Simulation summary

Crystal; Symmetry; Case; Theory; Result
hexagonal WC; P-6m2; Cd substituting for W, 1 in 18; r²SCAN+D3(BJ); mean density of states in a window of roughly ±0.4 eV centred on EF 0.195 states/eV per atom
MgLaNi4; F-43m; neutral Mg-on-Ni antisite, 24-atom cell; AM05; mean density of states in a window of roughly ±0.4 eV centred on EF 0.780 states/eV per atom
Al2AsGa2N3; P1; neutral Al vacancy (V(Al)) (site 2 of 4), 32-atom cell; HISS; mean density of states in a window of roughly ±0.4 eV centred on EF 0.037 states/eV per atom
AgMo9Pt2; P2/m; Nb on the Mo site (Nb(Mo)) (site 2 of 4), 1 in 18; r²SCAN+rVV10+SOC; mean density of states in a window of roughly ±0.4 eV centred on EF 0.775 states/eV per atom
PtPd9Zn2; P4/mmm; neutral Pt vacancy, 48-atom cell; HSEsol; mean density of states in a window of roughly ±0.4 eV centred on EF 0.755 states/eV per atom
C3Ge2Si3; Pm; N on the C site (N(C)) (site 1 of 3), 1 in 12; HSE06; mean density of states in a window of roughly ±0.4 eV centred on EF 0.142 states/eV per atom
Al4Cu3Pt2; P2/m; neutral Pt vacancy (V(Pt)) (site 2 of 2), 36-atom cell; LDA; mean density of states in a window of roughly ±0.4 eV centred on EF 0.361 states/eV per atom
CaRuO3; P6322; -; PBEsol; "mean density of states in a window of roughly ±0.4 eV centred on EF 0.568 states/eV per atom; modulus of rigidity (Hill average) 54.72 GPa; VRH-averaged elastic modulus E 142.1 GPa; C11 153.8 GPa; C12 83.85 GPa; C13 64.81 GPa"
C2N4NbTi5; P3m1; neutral N vacancy (V(N)) (site 1 of 4), 48-atom cell; r²SCAN+D3(BJ)-ATM; mean density of states in a window of roughly ±0.4 eV centred on EF 0.337 states/eV per atom
CoSiTa; Pnma; -; vdW-DF; mean density of states in a window of roughly ±0.4 eV centred on EF 0.459 states/eV per atom
Al8CoHf2; P4/mmm; neutral Al vacancy (V(Al)) (site 2 of 3), 33-atom cell; r2SCAN; mean density of states in a window of roughly ±0.4 eV centred on EF 0.341 states/eV per atom
Au2Ti3Zr3; Pmm2; neutral antisite Ti on the Zr sublattice (Ti(Zr)) (site 1 of 2), 32-atom cell; r²SCAN+D3(BJ)+SOC; mean density of states in a window of roughly ±0.4 eV centred on EF 1.005 states/eV per atom